First-principles data

r2SCAN's bands with HSE06's correction to the gap (with spin-orbit coupling) run on GeSc₂Te₄ (No. 12), temperature: 300, carriers: electrons, doping: 19 finished: calculated band gap with spin-orbit coupling = 0.68 eV
r²SCAN run on CuHf₂Si₂ (No. 127) finished: bulk modulus = 153 GPa
r²SCAN run on KNb₄O₆ (001) surface (No. 123) finished: surface energy = 0.88 J/m²
r²SCAN run on F₂OPb₂ (No. 137) finished: formation energy = -2.05 eV per atom
r2SCANh run on O₇Sc₂Ti₂ (No. 2) finished: calculated least direct gap = 4.21 eV, density = 4.05 g/cm³, energy above competing phases = 36 meV/atom
Boltzmann equation in r2SCAN+rVV10 run on Na₂SiTe₄Zn (No. 121) finished: share of the lattice thermal conductivity that is tunnelling between modes at 300 K by the Boltzmann equation in r2SCAN = 18.66 %, ratio of the best direction's lattice thermal conductivity to the worst's at 300 K by the Boltzmann equation in r2SCAN = 2.73, lattice thermal conductivity in its worst direction at 300 K by the Boltzmann equation in r2SCAN = 0.45 W/(m K), mean width of the phonons, as a share of their frequency, at 300 K by the Boltzmann equation in r2SCAN = 7.44 %, mean lattice thermal conductivity at 300 K by the Boltzmann equation in r2SCAN = 0.70 W/(m K)
Boltzmann equation in the hybrid HSE06 run on Cd₃S₄Zn (No. 215) finished: share of the lattice thermal conductivity that is tunnelling between modes at 300 K by the Boltzmann equation in HSE06 = 1.18 %, ratio of the best direction's lattice thermal conductivity to the worst's at 300 K by the Boltzmann equation in HSE06 = 1.00, lattice thermal conductivity in its worst direction at 300 K by the Boltzmann equation in HSE06 = 13.22 W/(m K), mean width of the phonons, as a share of their frequency, at 300 K by the Boltzmann equation in HSE06 = 0.76 %, mean lattice thermal conductivity in HSE06 at 300 K = 13.22 W/(m K)
rev-vdW-DF2 run on cubic germanium telluride, nonmagnetic calculation finished: density = 6.21 g/cm³; vs measured: GeTe (β, cubic, Fm-3m): density 6.19 g/cm³